Calculated properties

Al3Ni (space group Pmmm, no. 47), substitutional Ga impurity at the Al site (next to 10 Al and 2 Ni), 1 in 24 by PBEsol => substitution energy 0.01 eV
Pt2CaGeSi (space group P4/nmm, no. 129), (1 0 0)-oriented surface, 6.4 Å film by HSE06 => density of states within about 0.2 eV of the Fermi level 0.477 states/eV per atom
FePt2 (space group P63/mmc), (10-10) surface, 14.9 Å film by MEAM (force field) => surface energy 2.40 J/m2
VAg2BaS4 (space group I222, no. 23), neutral vanadium vacancy, 32-atom cell by PBEsol => density of states within about 0.4 eV of the Fermi level 0.398 states/eV per atom, net spin moment of the cell 0.020 μB, largest spin moment on one atom 0.263 μB
Ni2Ta2GeSi (space group Pmc21, no. 26), (0 1 0)-oriented surface, 7.1 Å film by HSE06 (remark: doubtful: it includes the strain energy of another functional's geometry) => surface energy 2.67 J/m2
Hf2TeS3Cl4 (space group Cm, no. 8) by LDA (remark: doubtful) => mean electron effective mass 0.94 m_e
PtCo (space group P4/nmm, no. 129), (0 0 1)-oriented surface, 14.4 Å film by LDA => work function 5.64 eV
PdSc3Ge3 (space group C2/m, no. 12), (1 0 0)-oriented surface, 9.5 Å film by r²SCAN => mean distance to the nearest neighbour 2.625 Å, distance between the film's outermost nuclei 9.139 Å, shortest distance between two atoms 2.387 Å
Zn3CdSe3Te (space group P3m1, no. 156), (11-20)-oriented surface, 10.3 Å film by HSE06 => computed smallest direct gap 2.182 eV
Sc2Ga2Al (space group P4/mbm), neutral Al-on-Sc antisite, 30-atom cell by r²SCAN => mean outward shift of the defect site's first shell of neighbours -0.014 Å, largest shift of a host atom 0.082 Å
AlRu2W (space group P4/mmm, no. 123) by r²SCAN => volume 14.0 Å³/atom
ordered PbS0.4Se0.6 (space group Immm, no. 71) by PET-OMat-S (machine-learned potential) (remark: without LO-TO splitting) => highest zone-center phonon frequency 182 cm-1
Ba2Zn3Ga4Sn (space group P-4m2), neutral Ga vacancy (site 2 of 3), 30-atom cell by optB88-vdW => density of states within about 0.4 eV of the Fermi level 0.359 states/eV per atom
In2Zr4N (space group I41/amd, no. 141), (1 1 0)-oriented surface, 7.8 Å film by LDA => work function 3.81 eV
Al2CaTe4 (space group P4/nbm, no. 125), (1 0 0)-oriented surface, 8.0 Å film by r²SCAN => ionization energy 6.00 eV
Sc5Si2Te2, (001)-cut slab, about 11 Å thick (on the ordered crystal's own axes), with Ga for the outermost Sc by HISS => computed band gap 0.00 eV
InCu2Mg, (110)-cut slab, about 11 Å thick, with Zn for the outermost Cu by r²SCAN (remark: doubtful) => work function 4.18 eV
CdLiCsO2 (space group C2/m, no. 12), neutral Cd vacancy, 30-atom cell by r²SCAN => mean outward shift of the defect site's first shell of neighbours 0.227 Å, largest shift of a host atom 0.464 Å
fluorite-type CoSi2 by r²SCAN => bulk modulus 200 GPa; vs observed: CoSi2 (Fm-3m): bulk modulus 158 GPa (298 K, 660 Å film on Si(100), from fitted C11 and C12, Brillouin scattering)
ZnPt6Sc (space group P4/mmm, no. 123) by PBEsol => density of states within about 0.4 eV of the Fermi level 0.666 states/eV per atom
Cu4PtTa (space group F-43m, no. 216), substitutional Ni impurity at the Cu site, 6.25% Ni by r²SCAN (remark: doubtful: the average over energy may be far from the value at the Fermi level itself, and can even change the other way) => density of states within about 0.4 eV of the Fermi level 0.450 states/eV per atom
NbCuK2S4 (space group Fddd, no. 70), (1 0 0)-oriented surface, 4.1 Å film by PET-MAD-S 1.6 (machine-learned potential) => surface energy 1.07 J/m2
Zn2Pd3O8 (space group C2/m, no. 12), (1 0 0)-oriented surface, 9.4 Å film by rMS-RPBEl (remark: doubtful: it includes the strain energy of another functional's geometry) => surface energy 0.22 J/m2
YIrSn (space group Pnma), (001) surface, 15.9 Å film by r²SCAN => work function 3.33 eV
Ge (space group P-3m1), Ti substituting for Ge, 1 in 36 by r²SCAN+rVV10 (remark: doubtful) => substitution energy 1.25 eV
TlRbC2O6 (space group R-3, no. 148), neutral H interstitial defect, 30-atom cell by HSE06 => computed widest gap near the Fermi level 1.745 eV, computed gap between filled and empty levels 1.033 eV, net spin moment of the cell 1 μB, largest spin moment on one atom 0.278 μB
CoFe3Ta2, (10-10)-cut slab, about 12 Å thick (on the ordered crystal's own axes) by HSE03 => computed band gap 0.00 eV
Cu2ErSi2 (space group I4/mmm, no. 139) by SOGGA => net magnetic moment 0.50 μB/atom
AuZr (space group P4/nmm, no. 129), (1 0 1)-oriented surface, 12.2 Å film by SevenNet-0 (machine-learned potential) => surface energy 1.53 J/m2
HfZr2TiSe8 (space group P3m1), Cl substituting for Se (site 7 of 8), 1 in 32 by rVV10 => substitution energy -0.67 eV
stannite-type SnZnAg2S4 by HSE06 => volume 23.2 Å³/atom
Cu3IrMg2 (space group R-3m, no. 166), neutral B interstitial defect, 24-atom cell, from the pure elements by mBEEF (remark: doubtful: it includes the strain energy of another functional's geometry) => formation energy 1.16 eV